DFT results

At the DFT-r2SCAN level, orthorhombic La$_{2}$PdGa in Amm2, No. 38 shows a single-crystal elastic constant C44 of 5.6 GPa, a single-crystal elastic constant C55 of 16.8 GPa and a single-crystal elastic constant C66 of 13.1 GPa. At the DFT-HSE06 level, orthorhombic CaTiN$_{2}$ in Pmmn, No. 59 shows a calculated energy band gap of 1.84 eV. At the r²SCAN+rVV10 level, rhombohedral La$_{5}$Y$_{3}$P$_{8}$ in R$\bar{3}$m, No. 166 shows an average QTAIM charge of La of 1.70 e, an average QTAIM charge of Y of 1.87 e and an average QTAIM charge of P of -1.76 e. At the DFT-r2SCAN level, Zr2Rh2In in P4/mbm shows an indium electric field gradient (V$_{zz}$) of 9.35 ×10²¹ V/m², an asymmetry parameter of the electric field gradient at In of 0.00, a magnitude of the In quadrupole coupling constant of 175 MHz and a highest ν$_{NQR}$(In) of 29.1 MHz. According to DFT-r2SCAN, rhombohedral SrMg$_{2}$Ag$_{2}$Sn$_{2}$ in R$\bar{3}$m, No. 166 has a L* of 75, a CIE a* of 2, a CIE b* of -3 and a C*$_{ab}$ of 4. According to DFT-r2SCAN, tetragonal La$_{2}$Ru$_{2}$GeSi in P4mm, No. 99 has a single-crystal elastic constant C11 of 178 GPa, a single-crystal elastic constant C12 of 73.0 GPa, a single-crystal elastic constant C13 of 37.6 GPa, a single-crystal elastic constant C33 of 72.8 GPa, a single-crystal elastic constant C44 of 20.3 GPa and a single-crystal elastic constant C66 of 94.6 GPa. At the DFT-r2SCAN level, tetragonal VAlAsO in P4/nmm, No. 129 shows a calculated density of 5.16 g/cm^3. At the DFT-r2SCAN level, tetragonal HfCo$_{5}$Al$_{4}$ in P4/mmm, No. 123 shows a mean Bader basin volume V$_{Bader}$ of Hf of 12.8 Å³, a mean Bader basin volume V$_{Bader}$ of Co of 17.6 Å³ and a mean Bader basin volume V$_{Bader}$ of Al of 5.7 Å³.